{"compound": "Al3InN2Sb2", "space_group": "Cm", "method": "BEEF-vdW", "volume [Å³ per atom]": 21.3}
{"compound": "MgIn2Se2Te2", "space_group": "C2", "method": "MACE-MPA-0 (machine-learned potential)", "volume [Å³ per atom]": 33.4}
{"compound": "vanadium nickel silicide (VNiSi)", "space_group": "C2/m", "method": "SevenNet-0 (machine-learned potential)", "remark": "doubtful: it relaxed to a cell whose proportions differ from the given one's by over 8%", "volume [Å³ per atom]": 12.2}
{"compound": "hafnium iridium bismuth antimonide (Hf4Ir4BiSb3)", "space_group": "P-43m", "method": "r2SCANh", "volume [Å³ per atom]": 20.9}
{"compound": "GaAl3Sb4", "space_group": "I-42m", "method": "PBEsol", "volume [Å³ per atom]": 29.2}
{"compound": "HfTe2Se", "space_group": "P21/m", "method": "rVV10", "volume [Å³ per atom]": 27.8}
{"compound": "strontium palladium antimonide (SrPdSb)", "space_group": "P-6m2", "method": "LDA", "volume [Å³ per atom]": 25.4}
{"compound": "ZrNb3C4", "space_group": "Pm-3m", "method": "optB88-vdW", "volume [Å³ per atom]": 11.8}